PBEsol gives the band of the Al-Cl stretch of Cl bonded to Al (one mode per cell) at the reacting site before the step O-AlCl2* + H2O → O-AlCl(OH)* + HCl (earlier: AlCl3 monomer binds at O-H and loses Cl as HCl) on amorphous InGaZnO4 surface with 6.9 OH groups per nm² (1.2 nm² supercell) (remark: not checked against measurements; one small patch, and a learned potential made the glass) an IR band intensity per simulation cell (electric field along the surface normal) of 43 km/mol.
r2SCAN+rVV10 gives the band of the antisymmetric C-H stretch of CH2 bonded to C and N (the lower in wavenumber of 2 such; one mode per cell) at the reacting site before the step (O)2Hf(NEtMe)2* + H2O → (O)2Hf(NEtMe)(OH)* + HNEtMe (earlier: Hf(NEtMe)4 binds at O-H and loses NEtMe as HNEtMe, then the grafted group loses NEtMe as HNEtMe to another O-H) on amorphous SiO2 surface with 4.1 OH groups per nm² (1.5 nm² supercell) (remark: not checked against measurements; one small patch, and a learned potential made the glass) an IR band intensity per simulation cell (electric field along the surface normal) of 1.0 km/mol.